DFT results

## 1T-TaSe2 (space group P-3m1), under -3% of biaxial strain in the (0001) plane
optB88-vdW results
density of states within about 0.4 eV of the Fermi level: 0.459 states/eV per atom

## HfZrSe$_{4}$ (hafnium zirconium selenide) (space group C2/m, monoclinic), isolated sheet, 2L
LDA results
ionization potential: 5.69 eV

## intermetallic CoFe (space group Cmmm, orthorhombic), (100) surface plane, 4.2 Å slab
WC results
net moment: 2.30 μB per atom

## intermetallic TaMoCuAl$_{5}$ (space group P4/mmm, tetragonal), Ge-for-Al substitution (next to 6 Al, 2 Cu, 2 Mo and 2 Ta), 1/20 substitution
PBEsol results
lattice constant a: 3.781 Å
lattice constant c: 8.324 Å
mean distance from the doped site to its 12 nearest neighbours: 2.788 Å
change in volume per atom: -0.288 %

## Pd$_{4}$Al$_{3}$Ge (palladium aluminum germanide) (space group R3, rhombohedral)
PBEsol results
density of states within about 0.4 eV of the Fermi level: 0.206 states/eV per atom

## HfPtSe3Te (space group Pm)
PBE+D3(BJ) results
energy of formation: -0.71 eV per atom

## InGa$_{2}$AlSb$_{3}$As (space group Cm, monoclinic)
PBE+D3 results
remark: doubtful: it includes the strain energy of another functional's geometry
energy of formation: -0.18 eV per atom

## Sn$_{3}$PtSe$_{8}$ (tin platinum selenide) (space group C2/m, monoclinic), isolated sheet, 1L
rev-vdW-DF2 results
mean distance to the nearest neighbour: 2.618 Å
height between the outermost atoms: 3.247 Å
lattice constant a: 7.628 Å

## intermetallic MgAl$_{4}$ (space group P$\bar{1}$, triclinic)
PBE+D3(BJ) results
density of states within about 0.4 eV of the Fermi level: 0.381 states/eV per atom

## tetragonal LaC$_{2}$ (space group I4/mmm, tetragonal)
SevenNet-0 (machine-learned potential) results
energy of formation: -0.26 eV per atom
observed: formation enthalpy = -17 kcal/mol (298 K)

## rock-salt LaP (space group Fm-3m), (001) surface, 18.1 Å film
PBEsol results
work function: 3.58 eV

## FePdSi$_{2}$ (iron palladium silicide) (space group P2$_{1}$, monoclinic), (001) surface plane, 14.0 Å slab
RPBE results
remark: doubtful
work function: 4.49 eV

## InAlN$_{2}$ (indium aluminum nitride) (space group P3m1, trigonal), neutral vacant Al site (site 2 of 2), 32-atom cell, chemical potentials of the pure elements
revTPSS results
remark: doubtful: it includes the strain energy of another functional's geometry
defect formation energy: 8.54 eV

## InGa$_{4}$AlN$_{6}$ (indium gallium aluminum nitride) (space group P3m1, trigonal), neutral vacant Ga site (site 2 of 4), 36-atom supercell
PBE results
calculated widest gap near the Fermi level: 0.427 eV
calculated gap between filled and empty levels: 0.000 eV

## PbSiGe$_{2}$ (space group P$\bar{4}$m2, tetragonal), B-for-Si substitution, 1/8 substitution
PBEsol results
lattice constant a: 4.097 Å
lattice constant c: 5.999 Å
mean distance from the doped site to its 4 nearest neighbours: 2.149 Å
change in volume per atom: -2.670 %

## intermetallic V$_{2}$MnFe (space group P4/mmm, tetragonal), (110) surface plane, 4.0 Å slab
LDA results
remark: doubtful: it includes the strain energy of another functional's geometry
surface energy: 3.22 J/m²